Simulation summary

5-layer stack of MoS2 in AbA CaC BcB CbC BcB stacking, sites lettered from the bottom, anions in capitals; optB86b-vdW (remark: not checked against measurements); valence band maximum relative to the vacuum above -5.472 eV; conduction band minimum relative to the vacuum above -4.524 eV